{"compound": "hexagonal GeSb4Te7", "space_group": "P-3m1, trigonal", "system": "point defect Pb_{Sb} (site 1 of 2), 1-in-16 replacement", "method": "r2SCAN+rVV10", "lattice constant a [Å]": 4.269, "lattice constant c [Å]": 24.06, "mean distance from the doped site to its 6 nearest neighbours [Å]": 3.167, "change in volume per atom [%]": -0.616}
{"compound": "Cd6S3SeTe2", "space_group": "P3m1", "method": "DFT-LDA", "lattice constant a [Å]": 4.240, "lattice constant c [Å]": 20.85}
{"compound": "InGaSe2", "system": "sheet", "method": "DFT (PBEsol)", "lattice constant a [Å]": 3.875, "lattice constant b [Å]": 10.49, "mean distance to the nearest neighbour [Å]": 2.553, "height between the outermost atoms [Å]": 3.438, "mean distance from Ga to its 4 nearest neighbours [Å]": 2.520}
{"compound": "SnGe3", "space_group": "P3m1, trigonal", "system": "point defect P_{Ge} (next to 1 Ge and 3 Sn), 1-in-27 replacement", "method": "DFT (PBEsol)", "lattice constant a [Å]": 4.157, "lattice constant c [Å]": 6.845, "mean distance from the doped site to its 4 nearest neighbours [Å]": 2.535, "change in volume per atom [%]": -0.240}